Calculations on a (010) slab of orthorhombic ordered Sn0.5Si0.5O2 (Cmmm, no. 65) (12.7 Å film) with PBE0@PBE yield a theoretical electronic band gap of 4.27 eV.
Calculations on a (110) slab of zinc-blende gallium(III) phosphide (F-43m, no. 216) (17.3 Å film) with PBEsol+D3(BJ) yield a theoretical electronic band gap of 0.96 eV. Measurements on GaP (F-43m) find a band gap of 2.24 eV (p-type).